Fe$_{2}$RbTe$_{3}$ (C222$_{1}$, No. 20), Mn at the Fe position (Mn$_{Fe}$), site fraction 1/8 by DFT-r2SCAN (remark: doubtful: the cells may differ in a second way, such as a distortion that only some of them made, so their differences needn't come from the stated change) → substitution energy -1.17 eV
Ag$_{2}$SrBaTe$_{2}$F$_{2}$ (P4mm, No. 99), Y at the Sr position (Y$_{Sr}$), site fraction 1/4 by DFT-PBEsol → substitution energy 1.73 eV